BeTe(110)–Ta interface by r2SCAN => energy per unit interface area 0.61 J/m^2
InP(100)–GdB₂ interface by r2SCAN => energy per unit interface area -0.32 J/m^2
cubic Si(100) on cation-ordered rock-salt Li₃NbO₄(100) by r2SCAN+rVV10 => work of separation W_sep 0.83 J/m^2, shortest distance across the interface 1.73 Å, interface dipole 2.03 eV
SbI₃/ZrS₂ van der Waals heterostructure by r2SCAN+rVV10 with HSE06 band edges => conduction band offset E_c(SbI₃) − E_c(ZrS₂) 0.948 eV